According to DFT-r2SCAN, a neutral Ga-on-Zr antisite (9-fold site) in Zr2Cu2Ga3 [P21/m] (28-atom cell) has an average displacement of first-nearest-neighbor atoms away from the defect site of 0.019 angstrom and a maximum displacement of a host atom from its unrelaxed position of 0.124 angstrom.
At the r2SCAN+D3(BJ) level, the neutral Ta vacancy (V_Ta) in Sn2TaS3Se3 [P3m1] (36 atoms/cell) shows an average displacement of first-nearest-neighbor atoms away from the defect site of 0.037 angstrom and a maximum displacement of a host atom from its unrelaxed position of 0.137 angstrom.